Simulation summary

1. Cu$_7$Ag in #123: DFT (r2SCAN) max. phonon frequency 251 1/cm, ⟨ω$_{ph}$⟩ 159 1/cm, equivalent Debye temperature for the first phonon frequency moment 305 K, width of the widest forbidden frequency range between phonon bands 0 1/cm, zero-point energy (ZPE) 29.6 meV/atom, c$_V$(298 K) 0.342 J/(g K)